Calculated properties

r2SCAN+rVV10 predicts that polar orthorhombic ZrO₂ (space group 29) with cation-site Nd at 6.25% and compensating O vacancies on 1.56% of the O sublattice (epitaxial constraint: polar phase (001), biaxial strain -2%, orientation of lowest energy for this phase, 1 SQS, Zr₃₀Nd₂O₆₃) (remark: not checked against measurements; 4f levels left out) has a calculated band gap (counting any defect levels) of 3.82 eV.
r2SCAN predicts that a Ge dangling bond back-bonded to three O atoms near the GeO₂/Ge(111) interface (5.9 Å into the amorphous GeO₂ from interface 2, EF at the VBM of Ge, vs. H₂ molecules) (remark: one site in one model; its depth differs with its charge; not checked against measurements) has a formation energy from the H-passivated site (charge +1) of 1.15 eV.
harmonic transition-state theory on RPBE//rev-vdW-DF2 predicts that the reaction Ni(tmeda)Cl* → NiCl* + tmeda* on Al-terminated Ni2Al3(10-11) (tmeda: tetramethylethylenediamine) (remark: the saddle is mainly another motion than the bond's breaking) has a log10 of the forward rate constant in s⁻¹ (200 °C) of 7.2, a log10 of the forward rate constant in s⁻¹ (300 °C) of 8.2, a log10 of the forward rate constant in s⁻¹ (400 °C) of 9.0 and a log10 of the backward rate constant in s⁻¹ (300 °C, per site at unit coverages) of 9.7.
r2SCAN with semicore states predicts that an In atom (bonded to 5 O at 2.12 to 2.25 Å) in In-Ga-O in the amorphous phase (In:Ga at. ratio 2:1) (quenched sample no. 3, free of defects) (remark: such values missed their lab check, which had only other elements; a learned potential made the glass; the sign means little, as η is near 1) has a quadrupole coupling C_Q of ¹¹⁵In of 178 MHz.
HISS predicts that the O-site Cl dopant in a-InGaZnO₄ (remark: a learned potential made the glass; not checked against measurements; a lower hop is often missed; one hop doesn't show how mobile it is) has a standard deviation over sites of the lowest single-hop barrier (charge +1, Cl moves to another place) of 0.85 eV.
PBEsol ΔSCF on r2SCAN+rVV10 geometries predicts that a C atom (in C6H18HfN3; bonded to 3 H and N; one of 6 alike) of the adsorbed product of the step O-H* + Hf(NMe2)4 → O-Hf(NMe2)3* + HNMe2 on β-Si₃N₄ (0001) with surface densities of 6.0 nm⁻² for OH and 6.0 nm⁻² for NH (adsorbate coverage of 0.67 per nm²) (remark: not checked against measurements; the surface is metastable, as it has a lower form; the product may have lower forms) has a core-level C 1s binding-energy shift (relative to C bonded to 3 H and N in gaseous Hf(NMe2)4, a mean over 8 such atoms) of 0.12 eV.
r2SCAN-D4/SMD//B3LYP-D4 predicts that the aqueous oxidation of the Si-C bond in Si(OH)F₂-CH₂SiH₃, a cluster model of SiC or SiCO, by H₂O₂ with F⁻ (extra explicit H2O: 3, etchant: 1 M and preassociated, oxidation: multistep) (remark: this method missed its lab check; the change with temperature is unreliable) has a log10 of the Eyring rate per bond in s⁻¹ (80 °C, 1 mol/L of preassociated etchant) of -0.1.
transition-state theory with Eckart tunneling on ωB97M-V//ωB97X-D3(BJ) gives Hf(CH₃O)₃F + CH₃OH → Hf(CH₃O)₄ + HF (gas-phase protonolysis) (remark: this method missed its lab check on rates; in ωB97M-V at 300 °C it's limited by the products' separation, so only an upper bound) a log10 of the rate constant in cm³ molecule⁻¹ s⁻¹ (100 °C, high-pressure limit) of -17.4, a log10 of the rate constant in cm³ molecule⁻¹ s⁻¹ (200 °C, high-pressure limit) of -16.1, a log10 of the rate constant in cm³ molecule⁻¹ s⁻¹ (300 °C, high-pressure limit) of -15.3 and a log10 of the rate constant in cm³ molecule⁻¹ s⁻¹ (400 °C, high-pressure limit) of -14.9.
HISS + transition-state theory with a kT/h prefactor gives Si dangling bond back-bonded to two Si and one O near the HfSiO₄/Si(001) interface (0.6 Å into the Si from interface 2, the lower (001) face of Si against HfSiO4, total charge 0, reaction: Si-Cl + H2O → Si-OH + HCl) (remark: one path at one site in one model; more than one step, with one saddle converged; not checked against measurements) a log10 of the zero-point-corrected reverse rate per second (at 125 °C) of 10.9 and a log10 of the zero-point-corrected reverse rate per second (at 400 °C) of 12.0.
HSE06 predicts that Ti on Mg's site next to a vacancy of O in MgO [Fm-3m] (charge 0, spin 1, about C4v symmetry) has a net spin on all the Mg atoms of 0.14 electrons, a net spin on all the O atoms of 0.21 electrons and a net spin on all the Ti atoms of 1.66 electrons.
PBE0-D3(BJ) on r2SCAN+rVV10 geometries gives the reaction Si-O + H2S → Si-SH + H-O of one molecule with one Si-O bond in organosilicate glass (SiCOH) with one methyl group to three Si (modelled as Si30C10O55H30) (at one 1.62 Å bond picked as typical, with the attacked Si bonded to 4 O, and the leaving O to 2 Si at an angle of 136° to the bond) (remark: not checked against measurements; the glass is a bond-switching model) an energy of the molecule beside the bond before it reacts (relative to the free gas and the empty glass) of -0.46 eV.
r2SCAN gives vacancy-trapped boron in cubic niobium (Nb) [Im3̄m] (B neighboring 11 Nb, incl. vacancy formation, μ_B from B₂H₆ with H₂ as product) (remark: not checked against measurements) a solution energy (without zero-point energy) of 1.53 eV and a solution energy (with zero-point energy) of 1.12 eV.
r2SCAN gives a substitutional B impurity adjacent to Cr at an interstitial site in silicon (Si) (charge +1, Cs but nearly C3v symmetry, local vibrational mode: the highest of 2) a share of the mode's kinetic energy (on the defect's B) of 0.88, a share of the mode's kinetic energy (on a Si 2.08 Å from the defect's B) of 0.09 and an angle of the motion from a ⟨111⟩ direction (for the defect's B) of 3 degrees.
harmonic transition-state theory on rev-vdW-DF2 predicts that the reaction H2O* → OH* + H* on Ir(111) precovered with 1.9 (EtCp) per nm² (1.61 nm² cell) (remark: this method missed its lab check on clean surfaces' barriers) has a log10 of the forward rate constant in s⁻¹ (200 °C) of 5.1, a log10 of the forward rate constant in s⁻¹ (300 °C) of 6.1, a log10 of the forward rate constant in s⁻¹ (400 °C) of 6.8, a log10 of the backward rate constant in s⁻¹ (300 °C, per site at unit coverages) of 9.0 and a log10 of the reaction probability per collision from the gas (300 °C, if the layer doesn't block it) of -4.2.
HSE06 ΔSCF on r2SCAN+rVV10 geometries gives an O atom (bonded to H and C, and to Zr of the surface; donating an H bond to O) of intact adsorbed BuOH on surface-hydroxylated m-ZrO₂(1̄11) (4.5 OH_br/nm²) (adsorbate coverage of 0.75 per nm²) (remark: its lab check passed, but had no case like this; a bond of the surface opens) a core-level O 1s binding energy (from the vacuum level of the adsorbate-free surface, calibrated to one measured line) of 537.12 eV and a core-level O 1s binding-energy shift (relative to the substrate's own line) of 2.49 eV.
r2SCAN+rVV10 gives NH₂/H-terminated AlN(101̄0) (NH₂ on every top Al, H on every top N) with 1.1 NH₂ nm⁻² exchanged for Br (simulation cell with a 0.93 nm² cross-section parallel to the surface) a shift of the vacuum level from the unmodified surface (against the potential deep in the slab) of 0.50 eV.
DD-r2SCAN predicts that a substitutional Fe impurity in germanium (Ge) (lowest-energy configuration for each charge state) (remark: the spin is unsure) has a relaxation volume (charge -1, Fermi level at the valence band top) of 1.4 Å³, a relaxation volume (charge -1, Fermi level at the conduction band bottom) of -6.4 Å³, a slope of the formation energy with tensile biaxial strain in the (001) plane (charge -1, Fermi level at the valence band top) of -8 meV/% and a slope of the formation energy with tensile strain under uniaxial stress along [110] (charge -1, Fermi level at the valence band top) of -4 meV/%.
r2SCAN + T-matrix predicts that a substitutional Mo impurity at the B site in zinc-blende boron arsenide (charge state +1, 2 unpaired electrons) (remark: not checked against measurements; leaves out scattering by the defect's spin or reorientation) has a lowest resonant phonon-scattering frequency (sharp or broad, from the scattering phase shifts) of 2.6 THz.
rev-vdW-DF2 gives SiIOCH(CH₂N(CH₃)₂)(CH₃) on NiSi(010) with an Ni/Si-terminated surface, indexed with b < a < c (remark: this method missed its lab check; some starts fell apart, so it may be short-lived) a formation energy (against CH4(g), NH3(g), H2O(g), SiH4(g), HI(g) and H2(g)) of 0.73 eV.
r2SCAN + spin-orbit coupling + Boltzmann transport with a constant mean free path gives monoclinic Pd₃Ta₄Te₁₆ [C2/m] (structure optimized with r2SCAN, axes chosen so that a > c > b) (remark: the same calculation in r2SCAN missed its lab check; without dispersion, so weakly bound layers or chains may lie too far apart; the mean Hall coefficient's sign depends on the scattering that is assumed; may not be converged; so anisotropic that a polycrystal's value can lie far from the mean) an ordinary weak-field Hall coefficient at 295 K (negative if electron-like) (averaged over directions) of 3.32 ×10⁻¹⁰ m³/C.
PBEsol predicts that perovskite-structured KTaO₃ ((111) film at +2% biaxial strain, space group Cm, pseudocubic axes a ≤ b ≤ c) (remark: the same calculation in PBEsol on the r2SCAN+rVV10 structure missed its lab check) has an optical permittivity along a of 5.36, an optical permittivity along b of 5.36 and an optical permittivity along c of 5.30.
r2SCAN-D4/SMD//B3LYP-D4 gives aqueous Al-P scission with OH⁻ as the etching species (AlCl₂(H₂O)-PH₂ cluster for AlP) (3 additional explicit waters, 1 M etchant, alternative (not the lowest) path, hydrolysis) (remark: this method missed its lab check; the metal has fewer neighbors than in many solids, so may react far more easily than its film; the metal may hold too few waters; ωB97M-V's barriers on metals are below measured ones) a Gibbs energy barrier at 25 °C (largest rise from the reactants or any minimum reached first) of 46.1 kJ/mol.
rev-vdW-DF2 predicts that Ru(dmpd) adsorbed on Ru(10-15) precovered with 13.3 O per nm² (1.35 nm² cell, dmpd: 2,4-dimethylpentadienyl) (remark: this method missed its lab check on clean surfaces; the search may have missed a lower arrangement of the layer) has a formation energy (against Ru(s), CH4(g) and H2(g)) of 5.82 eV.
r2SCAN+rVV10 gives hydroxylated α-Al2O3(1-102), with 4.1 terminal OH and 4.1 bridging OH per nm², after adsorbing 1.6 HF per nm² (simulation cell with a 1.22 nm² cross-section parallel to the surface) (remark: the starting surface has a lower form) a mean Bader charge (added H bonded to 1 O) of 0.66 e and a mean H-O bond length (added H bonded to 1 O) of 1.006 Å.